## a single Mn adatom on monolayer MoTe2
HSE06+D3(BJ)//r2SCAN+rVV10 results
remark: the same calculation in r2SCAN+rVV10 missed its lab check on metal adatoms
atomic adsorption energy with respect to the isolated atom (negative means binding): -0.941 eV

## a single Sn adatom on W(100)
RPBE results
remark: the same calculation in r2SCAN+rVV10 missed its lab check on metal adatoms
atomic adsorption energy with respect to the isolated atom (negative means binding): -4.544 eV

## Al monomer on monolayer MoSe2
rev-vdW-DF2 results
remark: the same calculation in r2SCAN+rVV10 missed its lab check on metal adatoms
atomic adsorption energy with respect to the isolated atom (negative means binding): -1.367 eV

## Au adatom on bare InP(110)
DFT-PBEsol results
remark: the same calculation in r2SCAN+rVV10 missed its lab check on metal adatoms; the program warned about an electronic state
atomic adsorption energy with respect to the isolated atom (negative means binding): -2.597 eV

## single Na adatom on the Rh(111) surface
r2SCAN+rVV10 results
remark: this method missed its lab check on metal adatoms; the slab's magnetism may be an artefact
atomic adsorption energy with respect to the isolated atom (negative means binding): -2.611 eV

## single adatom of W on Ta(110) with one quarter of its top-layer sites taken by Pt
r2SCAN+rVV10 results
remark: this method missed its lab check on metal adatoms; the added element's arrangement is assumed
atomic adsorption energy with respect to the isolated atom (negative means binding): -6.459 eV

## a single B adatom on bare WC(0001), ending in W
rev-vdW-DF2 results
remark: not checked against measurements
atomic adsorption energy with respect to the isolated atom (negative means binding): -5.291 eV

## a single Ti adatom on Co(0001) under 1.5% of biaxial compression
r2SCAN+rVV10 results
remark: this method missed its lab check on metal adatoms
atomic adsorption energy with respect to the isolated atom (negative means binding): -4.986 eV

## isolated Pt(ads) on biaxially strained Au(111) (ε = −1.5%, compressive)
DFT-PBEsol results
remark: the same calculation in r2SCAN+rVV10 missed its lab check on metal adatoms
atomic adsorption energy with respect to the isolated atom (negative means binding): -4.296 eV

## single Na adatom on the Al(100) surface
RPBE results
remark: the same calculation in r2SCAN+rVV10 missed its lab check on metal adatoms
atomic adsorption energy with respect to the isolated atom (negative means binding): -1.536 eV

## a single Co adatom on Ru(0001) with Ga in a quarter of its top layer
r2SCAN+rVV10 results
remark: this method missed its lab check on metal adatoms; the slab's magnetism may be an artefact; the added element's arrangement is assumed
atomic adsorption energy with respect to the isolated atom (negative means binding): -3.729 eV

## lone Ag adatom on bare anatase TiO2(101)
r2SCAN+rVV10 results
remark: this method missed its lab check on metal adatoms
atomic adsorption energy with respect to the isolated atom (negative means binding): -1.282 eV

## a single Ag adatom on Mo(110) under 3% of biaxial compression
RPBE results
remark: the same calculation in r2SCAN+rVV10 missed its lab check on metal adatoms
atomic adsorption energy with respect to the isolated atom (negative means binding): -2.265 eV

## a single W adatom on Cu(111) with Ge in a quarter of its top layer
r2SCAN+rVV10 results
remark: this method missed its lab check on metal adatoms; the adatom is metastable, as it's lower once it enters or rearranges the surface; functionals disagree on its spin; the added element's arrangement is assumed
atomic adsorption energy with respect to the isolated atom (negative means binding): -2.903 eV